Computed values

Q: What does HSE03 give for a two-dimensional (2D) nanosheet of V$_2$ClF$_2$Br$_3$ (remark: doubtful)?
A: The electron affinity (EA) is 5.38 eV.

Q: What does vdW-DF-cx give for a sheet of MoSeTe (space group P-3m1) (4 layers)?
A: The ionisation energy is 4.22 eV.